DFT results

Within HSE06, fluorine incorporated on the oxygen sublattice adjacent to lanthanum incorporated on the hafnium sublattice (F(O)–La(Hf)) in monoclinic HfO₂ (ground-state configuration in each charge state) (remark: its two charges lie on unlike sites or axes; a charge isn't stable at this strain; not checked against measurements) is found to have a CTL (0/-2) referenced to the valence band edge, +2% in-plane biaxial strain on (001) of 5.631 eV.

Within HSE06, carbon incorporated on the oxygen sublattice adjacent to carbon incorporated on the oxygen sublattice (C(O)–C(O)) in alpha-Al₂O₃ (ground-state configuration in each charge state) (remark: the supercell may bias an open shell's anisotropy; it may have changed its form; not checked against measurements) is found to have a CTL (+1/0) referenced to the valence band edge, +2% in-plane biaxial strain on (001) of 3.932 eV.

Aluminum incorporated on the titanium sublattice adjacent to yttrium incorporated on the titanium sublattice (Al(Ti)–Y(Ti)) in anatase O₂Ti (ground-state configuration in each charge state) was studied in HSE06 (remark: an unsure charge correction; its two charges lie on unlike sites or axes; it may have changed its form; not checked against measurements), where its CTL (0/-2) referenced to the valence band edge, +2% in-plane biaxial strain on (001) equals 1.203 eV.